First-principles data

Compound; Symmetry; Theory; Remark; Energy of mixing from GaAs and AlAs in the P63mc structure [meV/atom]
monoclinic ordered Al0.5Ga0.5As; Cm, monoclinic; SCAN; doubtful: it includes the strain energy of another functional's geometry; 3.506
monoclinic ordered Al0.25Ga0.75As; Cm, monoclinic; optB88-vdW; doubtful: it includes the strain energy of another functional's geometry; 2.253